First-principles data

formula	space group	system	functional	remark	result
wurtzite GaN	P63mc, #186	native N interstitial paired with a Si atom occupying a Ga lattice site, charge +1, Cs symmetry, local vibrational mode: the highest of 11, mainly a stretch of N-N	r2SCAN	-	harmonic ¹⁴N → ¹⁵N isotope shift for the defect N atom -24.0 cm-1; ¹⁴N → ¹⁵N isotope shift of the harmonic frequency for an N atom 1.35 Å from the defect N atom -17.8 cm-1
surface reaction MoF6* → MoF5* + F* over Si-terminated Mo3Si(110) with a preadsorbed F density of 14.8 per nm²	-	1.35 nm² cell	harmonic transition-state theory on rev-vdW-DF2	this method missed its lab check on clean surfaces' barriers; the layer has a lower arrangement that the search missed; the saddle has no imaginary mode on a rigid slab; the surface itself rearranges; the layer rearranges into a higher form than its reference, and a lower one may exist; may include a further rebuilding of the surface; any barrier to entering the layer is left out	log₁₀ of the reaction probability per gas-surface collision at 300 °C, without blocking by the layer -3.7
wurtzite AlN	P63mc, #186	Na atom occupying an Al lattice site, net spin 1 μB at charge -1 and 0 μB at charge -2	DD-r²SCAN	from an extrapolated curve; such barriers missed their lab check, and real ones can be far lower	classical hole capture barrier at charge -2 from the configuration coordinate diagram 1.07 eV
the transition state of the gas-phase protolysis TiI4 + CH3C(O)OH → Ti(CH3C(O)O)I3 + HI	-	singlet path	ωB97X-D3(BJ)	-	distance between the Ti and I atoms of the bond being broken 3.01 Å; Mayer bond order (MBO) of the Ti–I bond being broken 0.44; distance between the H and O atoms of the bond being broken 1.67 Å; Mayer bond order (MBO) of the H–O bond being broken 0.12; forming Ti–O bond length 1.82 Å; Mayer bond order of the developing titanium–oxygen bond 0.85
reaction Ir(MeCp)(chd)* → Ir(chd)* + (MeCp)* on Ir(211) precovered with 5.5 H per nm²	-	1.82 nm² cell, chd: 1,3-cyclohexadiene	RPBE//rev-vdW-DF2	-	saddle-point energy with respect to the gaseous reactant -0.22 eV
gas-phase dissociative electron attachment e⁻ + NbEtCl4 → NbCl4 + C2H5⁻	-	-	CCSD(T)//ωB97X-D3(BJ)	not checked against measurements; some of this molecule's thresholds have a large triples correction	thermodynamic threshold (T = 0 K) 1.87 eV
gaseous SiF3Cl	-	name: chlorotrifluorosilane	binary-encounter-Bethe (BEB) theory on G0W0 levels//ωB97X-D3(BJ)	this method missed its lab check	σ_max (total electron-impact ionization) 8.34 Å²
4H-SiC	P63mc, #186	Au atom occupying a Si lattice site, 4H polytype, charge 0, spin 3/2, on the hexagonal site of Si, about C3v symmetry	DD-PBE0 on HSE06 geometries	-	total net spin on gold atoms 0.61 electrons; total net spin on carbon atoms 2.10 electrons; total net spin on silicon atoms 0.28 electrons
bare CoO(100)	-	reaction Co* + 2 HCl(g) + pyridine(g) → Co vacancy holding 2 H + CoCl2(py)(g) (py = pyridine) at a top Co atom (originally bonded to 5 O), 1.42 nm² cell	rev-vdW-DF2//r²SCAN+rVV10	not checked against measurements; a structure isn't fully relaxed; its electronic state is in doubt	overall ΔE per removed atom -1.87 eV
Al2O3-covered GaN(0001)	-	N atom (bonded to 3 Ga at 1.84 Å; 2.3 Å from the defect's centre; 6.4 Å into the GaN from the interface at the N face (000-1) of GaN) at a Ga vacancy (charge -3; 4.2 Å into the GaN from the interface at the N face (000-1) of GaN) in a stack	PBEsol ΔSCF on HSE06 geometries	atoms' shifts narrowly missed their lab check; one small model of the interface; the glass has partly ordered	ΔEB(N 1s) with respect to the mean EB inside the GaN without the defect -2.30 eV; N 1s binding energy shift due to initial-state effects, relative to the line averaged over the GaN interior before the defect is introduced -2.34 eV; screening part of ΔBE(N 1s) vs. avg. BE inside defect-free GaN 0.04 eV
c-BN:Be (F-43m) with Be_B on 1.56% of B sites, 1.3×10²¹ cm⁻³	-	periodic array of neutral dopants, at the undoped r2SCAN lattice, no spin-orbit coupling	LAK on r²SCAN geometries	not checked against measurements	distance of EF below the VB edge (undoped host, equal number of holes, jellium countercharge) 0.207 eV
TiAl3	I4/mmm, #139	I at a vacancy trap on the Al sublattice, the lowest of the inequivalent Al sites, I next to 4 Ti and 8 Al, including the vacancy's formation, I taken from I2 gas, removed Al referred to the pure element	RPBE on rescaled r²SCAN geometries	not checked against measurements	dissolution energy neglecting zero-point vibrations 2.45 eV; ZPE-corrected solution energy (ZPE from r2SCAN) 2.47 eV
amorphous In-Zn oxide (In:Zn = 1:1)	-	Zn atom (bonded to 4 O at 1.85 to 2.03 Å), defect-free, quenched sample 7	r²SCAN with semicore states	such values missed their lab check; a learned potential made the glass	⁶⁷Zn C_Q -25.1 MHz
bare rutile TiO2(110)	-	ordered monolayer of the carboxylic acid C7H5F9O2 (R-COOH → RCOO* + H*, R = 1H,1H,2H,2H-perfluorohexyl, H* on a surface anion), 2.09 molecules per nm², 2 per cell	rev-vdW-DF2	this kind of calculation missed its lab check; sensitive to the slab's thickness; such changes were mostly too negative	work function shift relative to the uncoated surface, from the vacuum potential step in the absence of band bending -0.86 eV
H-terminated Ge(100)-(2×1), one H per dimer atom, after substituting Cl for 1.6 H per nm²	-	1.28 nm² cell	r²SCAN+rVV10	-	number of severed backbonds in the slab cell 0
hydroxylated α-cristobalite SiO2(101) with 4.9 single silanols per nm²	-	reaction O-Co(C5H5)* + MeOH → O-Co(OMe)* + CpH (co-reactant's ligand exchange; following O-H* + CoCp2 → O-Co(C5H5)* + CpH; the grafted Co is bonded to one O and one OH of the surface), 1.63 nm² cell	transition-state theory on r²SCAN+rVV10	this method missed its lab check on barriers; a spin crossing wasn't calculated; its electronic state is in doubt; the products lie above the transition state; the reference surface isn't in its lowest form; the reference surface relaxed to a lower form	common logarithm of the rate constant in s⁻¹ for the adsorbed reactant to cross the barrier at 100 °C 1.3; common logarithm of the rate constant in s⁻¹ for the adsorbed reactant to cross the barrier at 200 °C 3.8; common logarithm of the rate constant in s⁻¹ for the adsorbed reactant to cross the barrier at 300 °C 5.4; common logarithm of the rate constant in s⁻¹ for the adsorbed reactant to cross the barrier at 400 °C 6.5
interstitial H near the pseudomorphic Al0.5Ga0.5N/GaN(0001) interface	-	6.3 Å into the Al0.5Ga0.5N from interface 1, the Ga face, (0001), of GaN against Al0.5Ga0.5N, bonded to 1 Ga + 1 N at charge +1, bonded to 1 Al + 2 Ga at charge -1	HISS	one site in one model; its depth differs with its charge; the same calculation in HSE06 missed its lab check	E(+1/-1) − EV, with EV of GaN 3.37 eV
bare β-Ga2O3(010)	-	surface Ga atom (bonded to 3 O, and to Cl of the adsorbate; 0.2 Å below the adsorbate-free surface's top heavy atom; one of 2 alike) beside reacted AlCl3 (split into AlCl2 (on Ga and O) and Cl (on Ga)), coverage 0.73 per nm²	PBEsol ΔSCF on r²SCAN+rVV10 geometries	its lab check passed, but had no case like this; the surface is metastable, as it has a lower form; its calibration, in a metal, may not carry over; other products may be lower	Ga 2p3/2 BE (vs. E_vac of the adsorbate-free surface, one-point calibration to experiment) 1123.06 eV
RuSi	Pm-3m, #221	Sn diffusion via vacancies, on Si's site, paired with a vacancy of Si, rich limits set by the pure elements or spontaneous vacancies, ignoring other compounds	PBEsol on r²SCAN geometries	the same calculation in r2SCAN missed its lab check; diffusion in real samples may be far faster	Ea for diffusion, equilibrium cv, Ru-rich 2.23 eV; Ea for diffusion, equilibrium cv, Si-rich 3.15 eV
o-HfO2	Pca21, #29	Zr atom occupying a Hf lattice site paired with a F atom occupying an O lattice site, charge 0, spin 1/2, on the O site with 3 Hf at a mean 2.10 Å, about C1 symmetry, nucleus: Hf with 7 O at 2.05 to 2.23 Å, 3.38 Å from the atom with the most spin	PBEsol on HSE06 geometries	the electron may be partly the host's own	spin density integrated over the atom's Voronoi cell 0.028 electrons
Si monovacancy in the vicinity of the Si0.5Ge0.5(001)/SiO2 interface with Si0.5Ge0.5 biaxially strained to the Si lattice parameter	-	4.9 Å into the Si0.5Ge0.5 from interface 1, at a site bonded to 2 Ge + 2 Si	HSE06	one site in one model; the defect moves or rebonds away from this site	net spin magnetic moment in charge state -3 1 μ_B; shortest Si–Ge separation across the vacancy, charge state -3 2.43 Å; highest Hirshfeld atomic spin density, on Ge, q = -3 0.20 μ_B
bond cleavage in Mo(C6H6)2* yielding Mo(C6H6)* and C6H6* on a hexagonal MoSi2(10-11) surface terminated by Si atoms	-	-	r²SCAN+rVV10//rev-vdW-DF2	this method puts whole depositions too far uphill	ΔrE for separately adsorbed species -2.22 eV
Si(111) terminated with 1 ML H (one per top Si atom) and carrying an extra 3.5 H/nm²	-	reaction 1/2 H2(g) → H(surface), 1.15 nm² cell	rev-vdW-DF2//r²SCAN+rVV10	r2SCAN+rVV10 missed its lab check on metals; a rebuilt layer, which a real surface needn't reach	mean reaction energy between zero coverage and this coverage 0.19 eV; ΔEr averaged over the coverage interval starting at 1.7 nm⁻² and ending at this coverage 0.09 eV
TiB2	P6/mmm, #191	(0001) cleavage, AlB2-type structure, cut between atomic planes 1.61 Å apart, with Ti outermost on one side and B on the other	r2SCAN	r2SCAN probably overstates the clean faces' magnetism	unrelaxed E_sep (opening δ = 1.05 Å) 4.553 J/m^2; unrelaxed E_sep (opening δ = 1.4 Å) 6.043 J/m^2; unrelaxed E_sep (opening δ = 1.9 Å) 7.460 J/m^2; unrelaxed E_sep (opening δ = 2.6 Å) 8.207 J/m^2; unrelaxed E_sep (opening δ = 3.6 Å) 8.524 J/m^2; rigid separation energy in the large-separation limit 8.747 J/m^2
CdTe (F-43m) with Cu on 6.25% of the Cd sites (9.0×10²⁰ cm⁻³)	-	periodic array of neutral dopants, at the undoped r2SCAN+rVV10 lattice, no spin-orbit coupling	TASK on r²SCAN geometries	not checked against measurements	Cu contribution to the conduction band minimum 1.9 %; minority-minus-majority spin splitting of the conduction band minimum (CBM) -0.005 eV
BeSe	F-43m	in shear on (111) along [-1-12], other stresses relaxed	r2SCAN	-	d(Be–Se) of the most stretched bond at shear strain γ = 0% 2.238 Å; d(Be–Se) of the most stretched bond at shear strain γ = 1.4% 2.238 Å; d(Be–Se) of the most stretched bond at shear strain γ = 3.5% 2.239 Å; d(Be–Se) of the most stretched bond at shear strain γ = 7% 2.244 Å; d(Be–Se) of the most stretched bond at shear strain γ = 10.5% 2.253 Å; d(Be–Se) of the most stretched bond at shear strain γ = 14% 2.267 Å
vapor-phase conversion of HfHI3 and SiH4 into HfH2I2 and SiH3I by exchange of ligands	-	-	transition-state theory with Eckart tunneling on PBE0-D3(BJ)//ωB97X-D3(BJ)	not checked against measurements	log10 k at 100 °C (high-pressure limit, k in cm³ molecule⁻¹ s⁻¹) -25.4; log10 k at 200 °C (high-pressure limit, k in cm³ molecule⁻¹ s⁻¹) -22.2; log10 k at 300 °C (high-pressure limit, k in cm³ molecule⁻¹ s⁻¹) -20.6; log10 k at 400 °C (high-pressure limit, k in cm³ molecule⁻¹ s⁻¹) -19.6
a-InZnO (In:Zn = 2:1)	-	O atom (bonded to 3 In and 1 Zn; 2.86 Å from the defect) at an O vacancy (charge +2; the missing O was bonded to 2 In and 1 Zn; nearest metals Zn at 1.5 Å, In at 2.1 Å, Zn at 2.7 Å, In at 2.9 Å and Zn at 3.1 Å)	HSE06 on r²SCAN geometries	such values missed their lab check; a learned potential made the glass	¹⁷O quadrupolar coupling constant C_Q 1.79 MHz
GeSe2 (amorphous)	-	one HCl molecule	r²SCAN+rVV10	not checked against measurements; a learned potential made the glass; in some cells the gas only turns or shifts at the saddle, or the barrier is only a lower bound for its path, or a lower path may be missing, or counted from a lower form of the glass, or the top is approximate, as no saddle converged, or one of the path's saddles is unconfirmed, so the barrier may be too low	median diffusion barrier over 5 cells (highest point on the lowest-barrier path through the glass, relative to the lowest-energy site) 0.88 eV; E_diff incl. ZPE (top of easiest path through the glass vs. lowest site, median of 5 cells) 0.88 eV
Lu7Pd2Te2	Imm2, #44	r2SCAN structure, axes a < c < b	PBEsol	-	Fermi velocity averaged over the Fermi surface 2.58 ×10⁵ m/s
the aqueous equilibrium [Hg(C2H3N3)(H2O)5]²⁺ + C2H3N3 ⇌ [Hg(C2H3N3)2(H2O)3]²⁺ + 2 H2O	-	ligand, in any protonation state: 1,2,4-triazole	r²SCAN-D4/SMD//B3LYP-D4 with no outer waters	the same calculation in ωB97M-V/SMD missed its lab check; the method's mean absolute error on like measurements is 10.1 log units; a structure keeps a stray imaginary mode	log10 of the stability constant at 25 °C 5.7
β-Si3N4	P63/m, #176	interstitial H paired with a vacancy on the N sublattice, on the N site with 3 Si neighbours at a mean 1.74 Å, net spin 1 μB at charge -1 and 0 μB at charge -2, in a metastable form at charge -1	HSE06	one charge is never the lowest (negative U); such values missed their lab check	Franck–Condon energy EFC in final charge state -1, from the ground-state geometry of initial charge state -2 0.97 eV; SHR in charge state -1, from the geometry of charge state -2 18; effective vibrational energy ħΩ of the charge -1 state along the -1/-2 configuration coordinate 46 meV; Franck–Condon energy EFC in final charge state -2, from the ground-state geometry of initial charge state -1 1.04 eV; SHR in charge state -2, from the geometry of charge state -1 17; effective vibrational energy ħΩ of the charge -2 state along the -1/-2 configuration coordinate 53 meV